{"compound": "In3MgBa2", "space_group": "Cm, No. 8", "method": "HISS", "density of states within about 0.2 eV of the Fermi level [states/eV per atom]": 0.399}
{"compound": "AgZr2Mg2", "space_group": "I4/mmm, No. 139", "method": "PBEsol", "density of states within about 0.2 eV of the Fermi level [states/eV per atom]": 0.627, "shear modulus (Hill average) [GPa]": 34.74, "Young's modulus (Hill average) [GPa]": 89.73, "elastic constant C11 [GPa]": 122.8, "elastic constant C12 [GPa]": 34.08, "elastic constant C13 [GPa]": 55.54}
{"compound": "LaBa3", "space_group": "Pmm2, No. 25", "method": "HSE06", "density of states within about 0.2 eV of the Fermi level [states/eV per atom]": 1.392}
{"compound": "Mo2Cu", "space_group": "I4/mmm", "system": "on the lattice of Mo2Al", "method": "rVV10", "density of states within about 0.2 eV of the Fermi level [states/eV per atom]": 1.085, "mean Fermi velocity [10⁵ m/s]": 2.899}